{"compound": "the reaction SiF4* → SiF3* + F* on Ir(111)", "method": "RPBE//rev-vdW-DF2", "remark": "not checked against measurements", "ΔE_rxn (species adsorbed separately) [eV]": 0.77}
{"compound": "amorphous InZnO_x (In/Zn = 1/5)", "system": "Zn atom (neighbours O at 1.90, 1.96 and 2.03 Å; H at 1.66 Å; nearest metal Zn at 2.71 Å; 1.66 Å from the defect) at interstitial H (charge -1; as H on metal; nearest metals Zn at 1.7 Å, Zn at 1.9 Å, In at 2.5 Å, Zn at 2.6 Å and Zn at 2.7 Å)", "method": "LAK ΔSCF on r2SCAN geometries", "remark": "not checked against measurements; a learned potential made the glass; usually not the lowest form at this charge; without the cell's charged background, about 0.2 eV higher per unit of positive charge", "EB(Zn 2p) − ⟨EB(Zn 2p, defect-free film)⟩ [eV]": -0.44}